Calculated properties

| formula | system | theory | remark | result |
|---|---|---|---|---|
| amorphous Y₄₀O₆₀ (at.%) | Au_{Y}, ⟨…⟩ over sites | HSE06 hybrid DFT | this method failed its lab check; a learned potential made the glass | charge-state transition level (0/-1) referenced to the VBM 2.63 eV; charge-state transition level (0/-1) under the CBM 2.57 eV; charge-state transition level (-1/-2) referenced to the VBM 2.08 eV; charge-state transition level (-1/-2) under the CBM 3.12 eV; charge-state transition level (0/-2) referenced to the VBM 2.35 eV; charge-state transition level (0/-2) under the CBM 2.84 eV |
| amorphous Ta₂₈.₅₇O₇₁.₄₃ (at.%) | Cl_{O}, ⟨…⟩ over sites | HSE06 hybrid DFT | this method missed its lab check; a learned potential made the glass | vertical trap level above the valence band edge for q = 0 → +1 3.47 eV; vertical (Franck–Condon) 0 → +1 transition level below the CBM 1.38 eV |